A surface N atom (bonded to 3 Al, and to Ga of the adsorbate; level with the adsorbate-free surface's top heavy atom) beside intact adsorbed GaEt3 on AlN(10-10) (clean surface) (adsorbed at an areal density of 1.08/nm²) was studied in HSE06 ΔSCF on r2SCAN+rVV10 geometries (remark: its lab check passed, but had no case like this; at best metastable, as a reacted form is lower), where its N 1s core ionization energy (relative to the vacuum level of the surface with no adsorbate, calibrated using one experimental peak) equals 401.06 eV and its N 1s BE shift from the substrate signal equals -0.06 eV. A surface N atom (bonded to H and Si, and to Si of the adsorbate; accepting an H bond from N, donating an H bond to N; level with the adsorbate-free surface's top heavy atom) beside the adsorbed product of the step N-SiH(NMe2)2* + H → N-SiH(NMe2)(NMeCH2)* + H2 (earlier: SiH(NMe2)3 binds at N-H and loses NMe2 as HNMe2) on (0001) face of beta-Si3N4 bearing 6.0 NH2 and 6.0 NH species per square nanometre (adsorbed at an areal density of 0.67/nm²) was studied in HSE06 ΔSCF on r2SCAN+rVV10 geometries (remark: its lab check passed, but had no case like this; the product may have lower forms), where its N 1s core ionization energy (relative to the vacuum level of the surface with no adsorbate, calibrated using one experimental peak) equals 401.28 eV and its N 1s BE shift from the substrate signal equals 0.84 eV. Within r2SCAN ΔSCF on r2SCAN+rVV10 geometries, an N atom (in C4H13N2O3Si; bonded to 2 C and Si; accepting an H bond from O) of the adsorbed product of the step O-SiH(NMe2)2* + O3 → O-Si(NMe2)2(OOOH)* (earlier: SiH(NMe2)3 binds at O-H and loses NMe2 as HNMe2) on α-cristobalite SiO2(101) with 4.9 Q³ silanols/nm² (adsorbed at an areal density of 0.61/nm²) (remark: its lab check passed, but had no case like this; the product may have lower forms) is found to have a N 1s core ionization energy (relative to the vacuum level of the surface with no adsorbate, calibrated using one experimental peak) of 404.61 eV. An N atom (bonded to N) of intact adsorbed N2O on amorphous HfO2 with 6.7 F per nm² (coverage 0.84 per nm²) was studied in PBEsol ΔSCF on r2SCAN+rVV10 geometries (remark: its lab check passed, but had no case like this; one small patch, and a learned potential made the glass; the surface is metastable, as it has a lower form; less sure, as electrons probably drifted into a level that the hole pulls down), where its N 1s core ionization energy (relative to the vacuum level of the surface with no adsorbate, calibrated using one experimental peak) equals 408.01 eV. An N atom (in C10H24N3W; bonded to C and W) of the adsorbed product of the step W(NtBu)2(NMe2)2 → W(NtBu)2(NMe2)* + NMe2* on bare TiN(100) (coverage 0.86 per nm²) was studied in r2SCAN ΔSCF on r2SCAN+rVV10 geometries (remark: its lab check passed, but had no case like this; the product may have lower forms), where its N 1s binding energy (referenced to the Fermi level, calibrated to one measured line) equals 397.42 eV, its N 1s BE shift from the substrate signal equals 0.20 eV, its N 1s initial-state shift vs. the substrate line equals -0.07 eV and its N 1s core-level shift from the substrate line (final-state part only) equals 0.27 eV.